| crystal | case | theory | remark | result |
|---|---|---|---|---|
| amorphous mixed oxide of indium, gallium and zinc in the atomic proportions 10:1:1 | O atom (bonded to 2 In and 2 Zn; to 3 In and 1 Zn without the defect; 3.34 Å from the defect) at an O vacancy (charge 0; the missing O was bonded to 4 In; nearest metals In at 1.8 Å, In at 2.0 Å, In at 2.4 Å, In at 2.7 Å and In at 3.9 Å) | HSE06 on r²SCAN geometries | such values missed their lab check; a learned potential made the glass | C_Q(¹⁷O) -2.78 MHz |
| amorphous InGaO_x (In/Ga = 1/5) | O atom (bonded to 1 In and 2 Ga; to 3 Ga without the defect; 2.69 Å from the defect) at an O vacancy holding one H (charge -1; as H on metal; the missing O was bonded to 1 In and 2 Ga; nearest metals In at 1.9 Å, Ga at 2.0 Å, Ga at 2.8 Å, Ga at 3.5 Å and Ga at 3.6 Å) | DFT-r2SCAN | such values missed their lab check; a learned potential made the glass; it may ionize in a larger cell; metals trap two of the electrons, and in HSE06 such forms are almost never as stable as charge +1; the sign means little, as η is near 1 | C_Q(¹⁷O) 5.32 MHz; η (EFG) 0.97 |
| amorphous GaZnO_x (Ga/Zn = 1/2) | O atom (bonded to 2 Ga and 2 Zn; 2.93 Å from the defect) at an O vacancy holding two H (charge 0; as two H on metals; the missing O was bonded to 2 Ga and 1 Zn; nearest metals Zn at 1.7 Å, Ga at 2.3 Å, Ga at 2.3 Å, Zn at 3.4 Å and Ga at 3.4 Å) | DFT-r2SCAN | such values missed their lab check; a learned potential made the glass | C_Q(¹⁷O) -1.48 MHz; η (EFG) 0.66 |
| amorphous mixed oxide of indium, gallium and zinc in the atomic proportions 1:2:1 | O atom (bonded to 3 Ga; 3.66 Å from the defect) at an O vacancy holding one H (charge -1; as H on metal; the missing O was bonded to 1 In, 1 Ga and 1 Zn; nearest metals Ga at 1.6 Å, Zn at 1.7 Å, In at 2.5 Å, Zn at 3.2 Å and Ga at 3.2 Å) | DFT-r2SCAN | such values missed their lab check; a learned potential made the glass; metals trap two of the electrons, and in HSE06 such forms are almost never as stable as charge +1 | C_Q(¹⁷O) 5.33 MHz; η (EFG) 0.51 |
| amorphous InZnO_x (In/Zn = 5/1) | O atom (bonded to 3 In and 1 Zn; 3.21 Å from the defect) at an O vacancy with one H 2.1 Å away (charge -1; as H on metal; the missing O was bonded to 3 In; the metals nearest to the vacant site are In at 1.7 Å, In at 1.8 Å, In at 2.2 Å, In at 3.6 Å and In at 3.9 Å) | LAK on r²SCAN geometries | such values missed their lab check; a learned potential made the glass; the structure isn't a minimum in HSE06; metals trap two of the electrons, and in HSE06 such forms are almost never as stable as charge +1 | C_Q(¹⁷O) 1.53 MHz |
| amorphous mixed oxide of indium, gallium and zinc in the atomic proportions 3:1:1 | O atom (bonded to 4 In; 3.57 Å from the defect) at an O vacancy with one H 2.8 Å away (charge -1; as H on metal; the missing O was bonded to 3 In and 1 Ga; the metals nearest to the vacant site are Ga at 1.4 Å, In at 2.0 Å, In at 2.5 Å, In at 3.6 Å and Ga at 3.9 Å) | DFT-r2SCAN | such values missed their lab check; a learned potential made the glass; metals trap two of the electrons, and in HSE06 such forms are almost never as stable as charge +1 | C_Q(¹⁷O) -2.14 MHz; η (EFG) 0.87 |
| amorphous InGaO_x (In/Ga = 1/2) | O atom (bonded to 1 In and 2 Ga; 2.93 Å from the defect) at an O vacancy holding two H (charge +2; as one H on metal and a hydroxyl; the missing O was bonded to 1 In and 2 Ga; nearest metals Ga at 1.9 Å, In at 2.2 Å, Ga at 2.5 Å, Ga at 2.8 Å and Ga at 3.6 Å) | HSE06 on r²SCAN geometries | such values missed their lab check; a learned potential made the glass | C_Q(¹⁷O) 5.40 MHz |
| amorphous InZnO_x (In/Zn = 1/3) | O atom (bonded to 2 In and 1 Zn; 2.97 Å from the defect) at an O vacancy (charge +2; the missing O was bonded to 1 In and 3 Zn; nearest metals Zn at 2.2 Å, Zn at 2.4 Å, Zn at 2.4 Å, In at 2.6 Å and Zn at 3.1 Å) | DFT-r2SCAN | such values missed their lab check; a learned potential made the glass; the sign means little, as η is near 1 | C_Q(¹⁷O) 5.84 MHz; η (EFG) 0.97 |
| amorphous In-Ga-Zn oxide (In:Ga:Zn = 3:2:1) | O atom (bonded to 2 In and 2 Ga; 2.71 Å from the defect) at an O vacancy holding two H (charge 0; as two H on metals; the missing O was bonded to 2 In, 1 Ga and 1 Zn; nearest metals Zn at 1.7 Å, Ga at 2.0 Å, In at 2.8 Å, In at 2.8 Å and In at 3.2 Å) | HSE06 on r²SCAN geometries | such values missed their lab check; a learned potential made the glass; includes a lasting rearrangement of the glass | C_Q(¹⁷O) 4.15 MHz |
| amorphous InGaO_x (In/Ga = 2/1) | O atom (bonded to 3 In and 1 Ga at 1.98 to 2.14 Å), quenched structure 8, no defects | LAK on r²SCAN geometries | such values missed their lab check; a learned potential made the glass | C_Q(¹⁷O) 1.76 MHz |
| amorphous InZnO_x (In/Zn = 1/5) | O atom (bonded to 4 Zn; 3.63 Å from the defect) at an O vacancy (charge 0; the missing O was bonded to 4 Zn; nearest metals Zn at 1.7 Å, Zn at 1.8 Å, Zn at 1.9 Å, Zn at 2.1 Å and Zn at 3.2 Å) | LAK on r²SCAN geometries | such values missed their lab check; a learned potential made the glass; it may ionize in a larger cell; the sign means little, as η is near 1 | C_Q(¹⁷O) -2.57 MHz |
| amorphous In-Zn oxide (In:Zn = 2:1) | O atom (bonded to 4 In; 2.78 Å from the defect) at an O vacancy (charge +2; the missing O was bonded to 2 In and 2 Zn; nearest metals Zn at 2.1 Å, In at 2.4 Å, Zn at 2.5 Å, In at 2.7 Å and In at 3.2 Å) | LAK on r²SCAN geometries | such values missed their lab check; a learned potential made the glass; the sign means little, as η is near 1 | C_Q(¹⁷O) 1.50 MHz |
| amorphous mixed oxide of indium, gallium and zinc in the atomic proportions 2:1:3 | O atom (bonded to 1 In and 2 Zn; to 1 In and 3 Zn without the defect; 3.09 Å from the defect) at an O vacancy holding two H (charge 0; as two H on metals; the missing O was bonded to 2 In and 2 Zn; nearest metals In at 2.2 Å, In at 2.2 Å, Zn at 2.4 Å, Zn at 3.1 Å and Zn at 3.1 Å) | DFT-r2SCAN | such values missed their lab check; a learned potential made the glass | C_Q(¹⁷O) 5.07 MHz; η (EFG) 0.43 |
| amorphous mixed oxide of indium, gallium and zinc in the atomic proportions 1:4:1 | O atom (bonded to 3 Ga; 3.26 Å from the defect) at an O vacancy (charge +2; the missing O was bonded to 1 In, 1 Ga and 1 Zn; nearest metals Zn at 2.2 Å, In at 2.4 Å, Ga at 2.7 Å, Ga at 3.2 Å and Ga at 3.8 Å) | LAK on r²SCAN geometries | such values missed their lab check; a learned potential made the glass | C_Q(¹⁷O) 4.10 MHz |
| amorphous GaZnO_x (Ga/Zn = 1/1) | O atom (bonded to 2 Ga and 1 Zn; 2.75 Å from the defect) at interstitial H (charge +1; as a hydroxyl; nearest metals Zn at 2.2 Å, Ga at 2.3 Å, Zn at 2.4 Å, Zn at 2.6 Å and Ga at 2.6 Å) | LAK on r²SCAN geometries | such values missed their lab check; a learned potential made the glass | C_Q(¹⁷O) 4.64 MHz |
| amorphous InGaO_x (In/Ga = 3/1) | O atom (bonded to 4 In; 2.80 Å from the defect) at an O vacancy holding two H (charge 0; as two H on metals; the missing O was bonded to 4 In; nearest metals In at 2.2 Å, In at 2.2 Å, In at 2.2 Å, In at 2.4 Å and In at 3.7 Å) | DFT-r2SCAN | such values missed their lab check; a learned potential made the glass | C_Q(¹⁷O) -2.42 MHz; η (EFG) 0.53 |
| amorphous mixed oxide of indium, gallium and zinc in the atomic proportions 1:3:6 | O atom (bonded to 1 In and 2 Ga; 3.83 Å from the defect) at an O vacancy (charge 0; the missing O was bonded to 1 Ga and 3 Zn; nearest metals Zn at 1.5 Å, Ga at 2.2 Å, Zn at 2.4 Å, Zn at 2.6 Å and Ga at 3.1 Å) | LAK on r²SCAN geometries | such values missed their lab check; a learned potential made the glass; it may ionize in a larger cell | C_Q(¹⁷O) 4.42 MHz |
| amorphous In-Ga-Zn oxide (In:Ga:Zn = 3:1:2) | O atom (bonded to 4 In and 1 Zn; to 3 In and 1 Zn without the defect; 3.10 Å from the defect) at an O vacancy holding two H (charge +2; as one H on metal and a hydroxyl; the missing O was bonded to 4 In; nearest metals In at 2.1 Å, In at 2.3 Å, In at 2.3 Å, In at 2.6 Å and Ga at 3.5 Å) | LAK on r²SCAN geometries | such values missed their lab check; a learned potential made the glass | C_Q(¹⁷O) 1.83 MHz |
| amorphous mixed oxide of indium, gallium and zinc in the atomic proportions 4:1:1 | O atom (neighbours Zn at 1.97 Å (which has 5 O), Ga at 1.97 Å (4 O), In at 2.19 Å (3 O), In at 2.22 Å (6 O); 3.6 Å from the defect) at an O vacancy (charge 0; the missing O was bonded to 3 In; nearest metals In at 1.5 Å, In at 2.3 Å, In at 2.8 Å, In at 3.8 Å and In at 3.9 Å) | LAK on r²SCAN geometries | such values missed their lab check; a learned potential made the glass; includes a lasting rearrangement of the glass | C_Q(¹⁷O) 2.04 MHz; η (EFG) 0.81 |
| amorphous Ga-Zn oxide (Ga:Zn = 5:1) | O atom (bonded to 3 Ga at 1.81 to 1.98 Å), defect-free, quenched sample 5 | LAK on r²SCAN geometries | such values missed their lab check; a learned potential made the glass | C_Q(¹⁷O) 5.49 MHz |
| amorphous mixed oxide of indium, gallium and zinc in the atomic proportions 2:3:1 | O atom (bonded to 1 In and 2 Ga at 1.90 to 2.14 Å), quenched structure 4, no defects | LAK on r²SCAN geometries | such values missed their lab check; a learned potential made the glass | C_Q(¹⁷O) 5.31 MHz |
| amorphous InZnO_x (In/Zn = 1/2) | O atom (bonded to 4 Zn; 3.05 Å from the defect) at an O vacancy (charge 0; the missing O was bonded to 2 In and 2 Zn; nearest metals In at 1.8 Å, Zn at 1.8 Å, Zn at 2.5 Å, In at 2.7 Å and Zn at 3.1 Å) | DFT-r2SCAN | such values missed their lab check; a learned potential made the glass | C_Q(¹⁷O) -3.82 MHz; η (EFG) 0.84 |
| amorphous mixed oxide of indium, gallium and zinc in the atomic proportions 2:2:1 | O atom (bonded to 1 In and 2 Ga; 2.81 Å from the defect) at interstitial H (charge -1; as a hydroxyl; nearest metals In at 2.6 Å, Ga at 2.7 Å, In at 2.8 Å, Ga at 2.8 Å and In at 2.8 Å) | LAK on r²SCAN geometries | such values missed their lab check; a learned potential made the glass; metals trap two of the electrons, and in HSE06 such forms are almost never as stable as charge +1; includes a lasting rearrangement of the glass | C_Q(¹⁷O) 4.70 MHz |
| amorphous GaZnO_x (Ga/Zn = 2/1) | O atom (bonded to 3 Ga at 1.85 to 1.97 Å) (the higher in coupling of 2 such), quenched structure 3, no defects | r²SCAN with semicore states | such values missed their lab check; a learned potential made the glass | C_Q(¹⁷O) 5.36 MHz |
| amorphous In-Ga-Zn oxide (In:Ga:Zn = 2:1:2) | O atom (bonded to 2 In and 2 Zn at 2.06 to 2.20 Å), defect-free, quenched sample 5 | LAK on r²SCAN geometries | such values missed their lab check; a learned potential made the glass | C_Q(¹⁷O) 3.00 MHz |
| amorphous InZnO_x (In/Zn = 1/1) | O atom (bonded to 4 In; 3.75 Å from the defect) at interstitial H (charge +1; as a hydroxyl; nearest metals In at 2.6 Å, Zn at 2.6 Å, In at 2.6 Å, In at 2.7 Å and In at 3.2 Å) | LAK on r²SCAN geometries | such values missed their lab check; a learned potential made the glass | C_Q(¹⁷O) 2.25 MHz |
| a-In2O3 | O atom (bonded to 4 In; 3.43 Å from the defect) at an O vacancy holding one H (charge +1; as H on metal; the missing O was bonded to 4 In; nearest metals In at 2.1 Å, In at 2.1 Å, In at 2.4 Å, In at 2.5 Å and In at 3.5 Å) | HSE06 on r²SCAN geometries | such values missed their lab check; a learned potential made the glass | C_Q(¹⁷O) 1.26 MHz |
| amorphous mixed oxide of indium, gallium and zinc in the atomic proportions 1:3:2 | O atom (bonded to 1 Ga and 3 Zn; to 1 Ga and 2 Zn without the defect; 3.01 Å from the defect) at an O vacancy (charge +2; the missing O was bonded to 2 Ga and 1 Zn; nearest metals Ga at 1.9 Å, Zn at 2.1 Å, Ga at 2.6 Å, Ga at 3.2 Å and Zn at 3.3 Å) | DFT-r2SCAN | such values missed their lab check; a learned potential made the glass | C_Q(¹⁷O) 3.87 MHz; η (EFG) 0.72 |
| amorphous mixed oxide of indium, gallium and zinc in the atomic proportions 5:1:6 | O atom (bonded to 1 In and 3 Zn at 1.92 to 2.18 Å), quenched structure 6, no defects | LAK on r²SCAN geometries | such values missed their lab check; a learned potential made the glass | C_Q(¹⁷O) -1.58 MHz |
| a-InGaZnO4 (cooling rate 270 K/ps) | O atom (bonded to 2 In, 1 Ga and 1 Zn; 3.46 Å from the defect) at interstitial H (charge -1; as a hydroxyl; nearest metals In at 2.4 Å, In at 2.6 Å, Zn at 2.6 Å, Zn at 2.8 Å and Ga at 2.9 Å) | LAK on r²SCAN geometries | such values missed their lab check; a learned potential made the glass; it may ionize in a larger cell; metals trap two of the electrons, and in HSE06 such forms are almost never as stable as charge +1; includes a lasting rearrangement of the glass; the sign means little, as η is near 1 | C_Q(¹⁷O) -2.85 MHz |
| amorphous InGaO_x (In/Ga = 1/1) | O atom (bonded to 2 In and 1 Ga; 2.96 Å from the defect) (the higher in coupling of 2 such) at interstitial H (charge -1; as H on metal; nearest metals In at 1.8 Å, In at 2.0 Å, Ga at 3.1 Å, Ga at 3.5 Å and Ga at 3.7 Å) | HSE06 on r²SCAN geometries | such values missed their lab check; a learned potential made the glass; usually not the lowest form at this charge | C_Q(¹⁷O) 4.92 MHz |
| amorphous GaZnO_x (Ga/Zn = 1/5) | O atom (bonded to 4 Zn; 2.87 Å from the defect) at interstitial H (charge -1; as H on metal; nearest metals Zn at 1.6 Å, Zn at 1.7 Å, Zn at 2.7 Å, Zn at 2.9 Å and Zn at 3.0 Å) | LAK on r²SCAN geometries | such values missed their lab check; a learned potential made the glass; usually not the lowest form at this charge; includes a lasting rearrangement of the glass | C_Q(¹⁷O) -1.79 MHz |